DFT-r2SCAN predicts that Sc$_{2}$S$_{3}$ (scandium sulfide) (#70) has a unit-cell parameter a of 7.414 Å, a lattice parameter b of 10.42 Å, a unit cell dimension c of 22.11 Å, a ρ of 2.895 g/cc and a mean nearest-neighbour distance of 2.561 Å. As measured, Sc2S3 (Fddd) has a density of 2.897 g/cm³ (pycnometry).

PET-OMAD-S (machine-learned potential) gives Be$_{3}$CdZn$_{3}$S$_{7}$ (beryllium cadmium zinc sulfide) (#160) a lowest ω$_{opt}$(Γ) (< 0 if imaginary) of 33.92 cm⁻¹, a mean κ$_{lat}$ (T = 300 K) of 12.09 W/(m·K), a 300 K lattice thermal conductivity (LTC) transverse to the c axis of 14.01 W/(m·K), a κ$_{ph}$ ∥ c at room temperature of 8.258 W/(m·K) and a Tr(κ$_{L}$)/3 at room temperature with zero isotopic mass variance of 12.71 W/(m·K).

DFT (LDA) predicts that In$_{2}$Ga$_{2}$As$_{3}$Sb (#156) (biaxially strained by -1% in the (0001) plane) has an energy difference ΔE with respect to the unstrained lattice of 2.098 meV atom⁻¹ and a direction-averaged in-plane stress σ$_{ip}$ (positive for tension) of -1.304 GPa.

DFT-r2SCAN gives WRu2Si (P4/mmm) a unit-cell parameter a of 2.854 Å, a unit cell dimension c of 6.608 Å, a ρ of 12.77 g/cc and a mean nearest-neighbour distance of 2.546 Å.

r2SCAN+rVV10 gives PdNi$_{4}$AlP (palladium nickel aluminum phosphide) (#123) a mean atomic volume of 11.8 Å³/atom.

evGW0@r2SCAN predicts that MgSc$_{2}$SiO$_{6}$ (#146) has a theoretical VBM–CBM gap of 7.88 eV.

HISS gives ZnTeO$_{4}$ (#13) a theoretical lowest direct bandgap of 4.535 eV.

PET-OMAD-S (machine-learned potential) predicts that TaNb$_{2}$W$_{3}$ intermetallic (#38) has a G$_{VRH}$ of 71.50 GPa, a Young's modulus (Voigt–Reuss–Hill average) of 193.4 GPa, a Poisson's ratio (Voigt–Reuss–Hill average) of 0.352, a longitudinal acoustic velocity (polycrystalline average) of 4.520 km s⁻¹, a polycrystalline transverse sound velocity of 2.159 km s⁻¹ and a Debye temperature from elastic wave velocities of 283.6 K.

DFT-r2SCAN gives SrBeSbH (#156) a mean atomic volume of 19.2 Å³/atom.

DFT-PBEsol gives Ga3NSb2 (I-4m2) (on the lattice of In3NSb2) a lowest ω$_{opt}$(Γ) (< 0 if imaginary) of -159.0 cm⁻¹.

MACE-MPA-0 (machine-learned potential) gives Hg$_{4}$MgS$_{4}$Se (#160) an elastic stiffness coefficient c$_{44}$ of 13.15 GPa, a Poisson's ratio (Voigt–Reuss–Hill average) of 0.352, a longitudinal acoustic velocity (polycrystalline average) of 3.289 km s⁻¹, a polycrystalline transverse sound velocity of 1.572 km s⁻¹ and a Debye temperature from elastic wave velocities of 175.1 K.

Stillinger-Weber (force field) gives ordered Hg$_{0.25}$Zn$_{0.75}$Te (#215) (remark: without LO-TO splitting) a maximum zone-center phonon frequency (no LO-TO splitting) of 271 cm⁻¹.

WC predicts that In2AlGaTe4 (I-42m) (remark: doubtful: it includes the strain energy of another functional's geometry) has an E$_{form}$ of -0.31 eV per atom.

DFT-r2SCAN predicts that YScP$_{2}$ (yttrium scandium phosphide) (#123) has a ρ of 3.870 g/cc, a mean nearest-neighbour distance of 2.757 Å, a mean interatomic distance between scandium and its 6 nearest neighbouring atoms of 2.759 Å and a mean interatomic distance between yttrium and its 6 nearest neighbouring atoms of 2.759 Å.

DFT-HSE06 predicts that TaCoNi (Imma) has a DOS near E$_{F}$ (about ±0.4 eV) of 0.535 states/eV per atom, a G$_{VRH}$ of 113.7 GPa, a Young's modulus (Voigt–Reuss–Hill average) of 297.0 GPa, an ω$_{max}$(Γ) of the simulation cell of 415.8 cm⁻¹, a Poisson's ratio (Voigt–Reuss–Hill average) of 0.306 and a longitudinal acoustic velocity (polycrystalline average) of 5.537 km s⁻¹.

DFT-PBEsol gives TiIrZnAl intermetallic (#216) a theoretical VBM–CBM gap of 0.31 eV.